Computed values

S1 Sb2 Te2 (space group R3m, rhombohedral) was studied in HSE03 (remark: doubtful: the k-points may have missed a band edge, or a crossing of bands), where its calculated band gap equals 0.6 eV.

Within GGA-PBEsol, Mo3CrN4 (space group P-6m2) is found to have a C33 of 829.5 GPa, a C44 of 225.3 GPa, a νH of 0.250, a vL (polycrystal) of 8.789 km/s, a polycrystalline transverse sound velocity of 5.072 km/s and a Debye temperature from elastic constants of 796.4 K.

Within PET-OMat-S (machine-learned potential), a neutral vacancy on the Al sublattice in Al2 Mg1 (space group I4/mmm, tetragonal) (supercell of 27 atoms, under magnesium-rich conditions) is found to have a defect formation enthalpy ΔHf of 0.7 eV.

zirconium orthogermanate (ZrGeO4) (space group Pmn21, orthorhombic) was studied in GGA-PBE, where its orientationally averaged effective hole mass (harmonic average) equals 3.443 m_e.

Within GGA-PBEsol, an In-on-Li substitution in Au1 Li1 Sn2 (space group P-3m1, trigonal) (1 out of 9) is found to have a DOS near EF (about ±0.4 eV) of 0.328 states/eV per atom.

The (11-20) surface of PbAl2HfO6 (space group P-3m1) (3.5 Å film) was studied in GGA-PBE, where its nearest-neighbor distance averaged over all atoms equals 1.906 angstrom, its z_max − z_min of the slab's atomic positions equals 2.294 angstrom and its minimum atomic pair distance r_min equals 1.746 angstrom.

A neutral B interstitial in hcp Ag (space group P63/mmc) (under -0.75% of biaxial strain in the (0001) plane, 36-atom cell, from the pure elements) was studied in PBE+D3(BJ) (remark: doubtful: it includes the strain energy of another functional's geometry), where its defect formation enthalpy ΔHf equals 2.1 eV.

Within SevenNet-l3i5+D3(BJ) (machine-learned potential), an Al-on-Pt substitution (next to 6 Se) in Pt1 S1 Se1 (space group P3m1, trigonal) (1 out of 8) is found to have an energy of substitution of -1.2 eV.

Within PET-MAD-S 1.6 (machine-learned potential), Li4Mg8GaAg3 (space group Pm-3m) is found to have a heat of formation of -0.2 eV per atom.

ordered BiSbS1.5Te0.75Se0.75 (space group Pm, monoclinic) was studied in PET-OMat-S+D3(BJ) (machine-learned potential), where its bulk elastic modulus equals 36 GPa.

Al3 N7 Sc4 (space group C2/m, monoclinic) was studied in GGA-PBE, where its mean atomic volume equals 10 A^3/atom.

Sb substituting for Nb in HfNbS4 (space group P-3m1) (1 in 4) was studied in PBE+D3(BJ), where its energy of substitution equals 2.5 eV.

A (001) slab of hafnium(IV) oxide (HfO2) (space group Pbca, orthorhombic) (d_slab = 15.3 Å) was studied in HSE06@PBE, where its ionisation energy equals 8.4 eV.

Within HSE06 hybrid DFT, a two-dimensional (2D) nanosheet of Ge1 S1 Se1 (space group P3m1, trigonal) (3-layer stack) (remark: doubtful) is found to have an ionisation energy of 6.5 eV.

A (001) film of Cu (about 7 Å thick, with Al for the outermost Cu) was studied in GGA-PBEsol, where its nearest-neighbor distance averaged over all atoms equals 2.530 angstrom, its distance between the outermost atomic planes equals 5.668 angstrom and its nearest-neighbour distance from a substitution site to the rest of the slab equals 2.623 angstrom.

Within r2SCAN meta-GGA, a neutral vacancy on the Sc sublattice (site 2 of 2) in ordered Sc0.8Ga0.2N (space group R-3m, rhombohedral) (40-atom supercell, referenced to the pure elements) (remark: doubtful: it includes the strain energy of another functional's geometry) is found to have a defect formation enthalpy ΔHf of 9.8 eV.

The (0001) surface of GdCl3 (space group P63/m) (6.1 Å film) was studied in r2SCAN meta-GGA, where its net magnetic moment μ equals 1.8 μB/atom.

ordered Hg0.5Zn0.5Se (space group P3m1, trigonal) was studied in PET-OMAD-S (machine-learned potential), where its heat of formation equals -0.4 eV per atom.

A (010) slab of As1 Bi2 Ga3 (space group Imm2, orthorhombic) (d_slab = 13.0 Å) was studied in GGA-PBE, where its DOS near EF (about ±0.2 eV) equals 0.042 states/eV per atom.

Within PBE+D3(BJ), a neutral Se interstitial in ordered GaSe0.75S0.25 (space group Imm2, orthorhombic) (32-atom supercell, referenced to the pure elements) (remark: doubtful: the cells may differ in a second way, such as a distortion that only some of them made, so their differences needn't come from the stated change) is found to have a defect formation enthalpy ΔHf of 1.8 eV.

A neutral Ge-on-Si antisite defect (site 3 of 3) in ordered TiSi0.75Ge0.25 (space group P2/m, monoclinic) (32-atom supercell, referenced to the pure elements) was studied in GGA-PBEsol, where its defect formation enthalpy ΔHf equals 0.2 eV.

Within SevenNet-0 (machine-learned potential), ordered ScInAl0.5Ga1.5O6 (space group R3, rhombohedral) is found to have a Debye temperature from elastic constants of 515.5 K.

Within HSE06 hybrid DFT, a (110) slab of cubic cadmium(II) selenide (space group F-43m, cubic) (d_slab = 8.6 Å) is found to have an ionisation energy of 6.3 eV. In the lab, CdSe (wurtzite, P63mc) shows an ionisation energy of 6.62 eV ((110) face, photothreshold).

Within GGA-PBEsol, a neutral Mo-on-Cr antisite defect in C2 Cr1 Mo1 (space group P-3m1, trigonal) (36-atom supercell) is found to have an average outward movement of the atoms coordinating the defect site of 0.057 angstrom and a maximum displacement of a host atom from its unrelaxed position of 0.057 angstrom.